{"formula": "C2 N2 Ti3 V1", "sg": "Cm, no. 8", "case": "neutral v_N (next to 5 Ti and 1 V), 32-atom supercell, referenced to the pure elements", "xc": "DFT-PBEsol", "E_form [eV]": 2.37}